First-principles data

1. clean Ru(0001) surface, bis(ethylcyclopentadienyl)ruthenium adsorbed on a full inhibitor layer of benzaldehyde (bound by benzaldehyde → C7H5O* + ½ H2; 2.5 per nm²), A = 1.57 nm², P = 10 Pa: transition-state theory on r2SCAN+rVV10 (remark: not checked against measurements; with estimated vibrations) log10 of the equilibrium site occupancy (fraction of sites) by the intact molecule at 250 °C, neglecting reactions -5.3
2. clean W(110) surface, bis(cyclopentadienyl)dimethylhafnium adsorbed on a full inhibitor layer of 3-hexyne (bound by hexyne → C6H9* + ½ H2; 3.4 per nm²), A = 1.48 nm², P = 10 Pa: transition-state theory on r2SCAN+rVV10 (remark: not checked against measurements; with estimated vibrations) log10 of the equilibrium site occupancy (fraction of sites) by the intact molecule at 250 °C, neglecting reactions -8.7
3. a-Si₃N₄ surface bearing 4.3 NH₂ groups and 4.3 NH groups per nm², tricarbonyl(trimethylenemethane)ruthenium adsorbed on a full inhibitor layer of pivalic acid (bound by tBuCOOH + NH2* → C5H9O2* + NH3; 3.4 per nm²), less one molecule per cell,, A = 1.16 nm², P = 10 Pa: transition-state theory on r2SCAN+rVV10 (remark: not checked against measurements; one patch of a glass that a learned potential made; the slab has a lower form; with estimated vibrations) log10 of the equilibrium site occupancy (fraction of sites) by the intact molecule at 250 °C, neglecting reactions -7.5
4. TiN(111) with a full monolayer of O at the next-layer N lattice sites and 1/3 ML H bonded to O, tetrakis(dimethylamido)molybdenum adsorbed, A = 0.93 nm², P = 10 Pa: transition-state theory on rev-vdW-DF2//r2SCAN+rVV10 (remark: not checked against measurements; a lower, reacted state exists) log10 of the equilibrium site occupancy (fraction of sites) by the intact molecule at 250 °C, neglecting reactions -4.9
5. amorphous Al2O3 with 7.2 OH per nm², dicarbonyl(methylcyclopentadienyl)(nitrosyl)molybdenum adsorbed, 1.11 nm² cell, gas at 10 Pa: transition-state theory on rev-vdW-DF2//r2SCAN+rVV10 (remark: not checked against measurements; one patch of a glass that a learned potential made; the slab has a lower form) log10 of the equilibrium site occupancy (fraction of sites) by the intact molecule at 250 °C, neglecting reactions -6.3
6. amorphous SiO₂ with 4.1 OH per 100 Å² of surface, HfCl4 adsorbed on a full inhibitor layer of trimethoxy(propyl)silane (bound by Si(nPr)(OMe)3 + H* → SiC5H13O2* + CH4O; 2.8 per nm²), A = 1.45 nm², P = 10 Pa: transition-state theory on HSE06-D3(BJ)//r2SCAN+rVV10 (remark: not checked against measurements; one patch of a glass that a learned potential made; the slab has a lower form; with estimated vibrations) log10 of the equilibrium site occupancy (fraction of sites) by the intact molecule at 250 °C, neglecting reactions -5.8
7. bare Mo(110), trimethylaluminium adsorbed, 1.12 nm² cell, gas at 10 Pa: transition-state theory on optB88-vdW//r2SCAN+rVV10 (remark: not checked against measurements; a lower, reacted state exists) log10 of the equilibrium site occupancy (fraction of sites) by the intact molecule at 250 °C, neglecting reactions 0.0
8. amorphous HfO₂ with 6.7 OH per 100 Å² of surface, HfCl4 adsorbed on a full inhibitor layer of ethanethiol (bound by EtSH + OH* → C2H5S* + H2O; 3.3 per nm²), A = 1.19 nm², P = 10 Pa: transition-state theory on optB88-vdW//r2SCAN+rVV10 (remark: not checked against measurements; one patch of a glass that a learned potential made; with estimated vibrations) log10 of the equilibrium site occupancy (fraction of sites) by the intact molecule at 250 °C, neglecting reactions -1.1
9. hydroxylated rutile SnO2(110), with 4.7 terminal OH and 4.7 bridging OH per nm², (dimethylamino)trimethylsilane adsorbed, 1.29 nm² cell, gas at 10 Pa: transition-state theory on optB88-vdW//r2SCAN+rVV10 (remark: not checked against measurements; a lower, reacted state exists; sensitive to the slab's thickness) log10 of the equilibrium site occupancy (fraction of sites) by the intact molecule at 250 °C, neglecting reactions -5.5
10. amorphous Ta2O5 with 4.7 OH per nm², HfCl4 adsorbed, 1.27 nm² cell, gas at 10 Pa: transition-state theory on HSE06-D3(BJ)//r2SCAN+rVV10 (remark: not checked against measurements; one patch of a glass that a learned potential made; the slab has a lower form) log10 of the equilibrium site occupancy (fraction of sites) by the intact molecule at 250 °C, neglecting reactions 0.0
11. clean Cu(111) surface, bis(tert-butylimido)bis(dimethylamido)molybdenum adsorbed, A = 1.48 nm², P = 10 Pa: transition-state theory on optB88-vdW//r2SCAN+rVV10 (remark: not checked against measurements) log10 of the equilibrium site occupancy (fraction of sites) by the intact molecule at 250 °C, neglecting reactions -5.4